DFT results

| Compound | Symmetry | Case | Method | Remark | Result |
|---|---|---|---|---|---|
| α-SnCN2H5I3 | Amm2 | +1.5% axial strain in the [010] direction | PBEsol+D3(BJ) | - | hole mass (harmonic mean over directions) 0.090 m_e |
| tetragonal VWO5 | I4mm | - | PBEsol | doubtful: it includes the strain energy of another functional's geometry | formation energy -2.15 eV per atom |